Q: What does PBEsol ΔSCF on HSE06 geometries give for a Si atom (bonded to 4 Si at 2.35 to 2.43 Å; 0.5 Å into the Si from the interface) in a stack of compressively strained SiO2/Si(001) (1.5% biaxial) (remark: atoms' shifts narrowly missed their lab check; one small model of the interface; the frozen core made Si's shifts 12% too large in test molecules)?
A: The Si 2p binding energy shift relative to the average inside the Si layer is 0.13 eV, the initial-state contribution to the Si 2p core-level shift relative to the mean line inside the Si is 0.04 eV and the final-state (relaxation) component of the Si 2p chemical shift referenced to the mean peak position inside the silicon is 0.09 eV.

Task: estimate the r2SCAN ΔSCF result for the selenium-selenium pair (SeSi–SeSi) in diamond cubic elemental silicon (charge +2, atom: Si with 3 Si at 2.32 to 2.36 Å and 1 Se at 2.39 Å, 2.4 Å from the defect) (remark: such values missed their lab check; one k-point can split like atoms by about 0.3 eV; the frozen core may make Si's shifts 10 to 20% too large).
Answer: Si 2p core-level shift relative to the perfect crystal 1.26 eV, Si 2p BE shift due to initial-state effects, relative to the perfect lattice 1.27 eV and final-state term of the Si 2p CLS (referenced to the defect-free bulk) -0.01 eV